DFT results

We ran DFT (r2SCAN) on NbCu3 [P63/mmc] and found that its DOS near E_F (about ±0.2 eV) is 0.893 states/eV per atom.
When CaMgSi [No. 129] is calculated with LDA (VWN), the DOS near E_F (about ±0.2 eV) is 0.122 states/eV per atom.
We ran OFR2 on Hf2GaN [No. 160] (under an applied pressure of 10 GPa) and found that its DOS near E_F (about ±0.2 eV) is 0.326 states/eV per atom and its ⟨v_F⟩ is 5.360 10⁵ m/s.
When NaLaYAg [No. 99] is calculated with DFT-PBEsol, the DOS near E_F (about ±0.2 eV) is 0.996 states/eV per atom, the Voigt–Reuss–Hill shear modulus is 13.66 GPa, the Young's modulus (Voigt–Reuss–Hill average) is 34.77 GPa, the elastic tensor component C11 is 40.83 GPa, the elastic tensor component C12 is 22.32 GPa and the elastic tensor component C13 is 20.30 GPa.
We ran LAK on TaZnAl2 [I-4m2] and found that its DOS near E_F (about ±0.2 eV) is 0.305 states/eV per atom and its ⟨v_F⟩ is 6.294 10⁵ m/s.
We ran DFT (r2SCAN) on BaAlAgGe2 [No. 119] (fixed BaMgAgGe2 cell) and found that its DOS near E_F (about ±0.2 eV) is 0.359 states/eV per atom, its direction-averaged Drude plasma frequency is 2.815 eV, its in-plane Drude plasma frequency is 2.856 eV, its ω_p ∥ c is 2.732 eV, its mean ρ_0 × λ over crystal directions is 31.77 10⁻¹⁶ Ω m² and its ρ_0λ within the basal plane is 30.76 10⁻¹⁶ Ω m².
We ran optB88-vdW on Cu2IrAg [No. 123] and found that its DOS near E_F (about ±0.2 eV) is 0.581 states/eV per atom.
When beta1-Ni3Si (+2.25% shear deformation between [110] and [001]) is calculated with DFT-PBEsol, the DOS near E_F (about ±0.2 eV) is 0.552 states/eV per atom, the ⟨v_F⟩ is 1.514 10⁵ m/s, the strain energy is 2.415 meV atom⁻¹ and the shearing stress (τ) is 3.323 GPa.
When Mn7Pd [No. 229] is calculated with DFT (r2SCAN), the DOS near E_F (about ±0.2 eV) is 0.616 states/eV per atom, the spin polarization near E_F is -48.27 % and the largest single-site spin moment (m_max) is 4.008 μB.
When Ca4Pt [No. 221] (fixed Ca4Ni cell) is calculated with HISS, the DOS near E_F (about ±0.2 eV) is 0.505 states/eV per atom.
When Ca2ZnAl3 [No. 166] is calculated with rev-vdW-DF2, the DOS near E_F (about ±0.2 eV) is 0.525 states/eV per atom.
We ran PBEsol+SOC on LaY2Cu [No. 123] and found that its DOS near E_F (about ±0.2 eV) is 1.400 states/eV per atom and its ⟨v_F⟩ is 2.675 10⁵ m/s.
When RuN2 [Pnnm] (+4.5% uniaxial strain along [001], other dimensions held) is calculated with r2SCAN-L (remark: doubtful: the average over energy may be far from the value at the Fermi level itself, and can even change the other way), the DOS near E_F (about ±0.2 eV) is 0.475 states/eV per atom.
We ran DFT (r2SCAN) on Pd3IrGeSi3 [R3] and found that its DOS near E_F (about ±0.2 eV) is 0.319 states/eV per atom.
When Sr2NiCuSb2 [No. 187] is calculated with DFT (LDA), the DOS near E_F (about ±0.2 eV) is 0.538 states/eV per atom.
We ran hybrid DFT (HSE06) on LaZn2Ga3 [No. 191] and found that its DOS near E_F (about ±0.2 eV) is 0.334 states/eV per atom.
We ran hybrid DFT (HSE06) on NbCo5 [No. 65] (fixed NbIr5 cell) (remark: doubtful: the cell isn't fully relaxed) and found that its DOS near E_F (about ±0.2 eV) is 0.440 states/eV per atom, its spin polarization near E_F is -22.59 % and its largest single-site spin moment (m_max) is 2.214 μB.
When Y3GaN [No. 221] (uniaxially strained by -0.8% along [001]) is calculated with DFT-PBEsol, the DOS near E_F (about ±0.2 eV) is 0.352 states/eV per atom, the direction-averaged Drude plasma frequency is 3.252 eV, the in-plane Drude plasma frequency is 3.258 eV, the ω_p ∥ c is 3.241 eV, the mean ρ_0 × λ over crystal directions is 22.50 10⁻¹⁶ Ω m² and the ρ_0λ within the basal plane is 22.43 10⁻¹⁶ Ω m².
When KRh2P2 [I4/mmm] is calculated with rVV10, the DOS near E_F (about ±0.2 eV) is 0.345 states/eV per atom.
When Mg2NiAu [No. 225] is calculated with LDA (VWN), the DOS near E_F (about ±0.2 eV) is 0.419 states/eV per atom and the ⟨v_F⟩ is 8.203 10⁵ m/s.
When ZrAlC2 [No. 123] is calculated with revTPSS, the DOS near E_F (about ±0.2 eV) is 0.613 states/eV per atom and the ⟨v_F⟩ is 4.363 10⁵ m/s.
We ran DFT (LDA) on Ta2NbCN2 [No. 6] and found that its DOS near E_F (about ±0.2 eV) is 0.228 states/eV per atom.
When Al4PNSb2 [No. 115] is calculated with MS2, the DOS near E_F (about ±0.2 eV) is 0.080 states/eV per atom.
When Ca2Pd3Al [No. 166] is calculated with AM05, the DOS near E_F (about ±0.2 eV) is 0.399 states/eV per atom.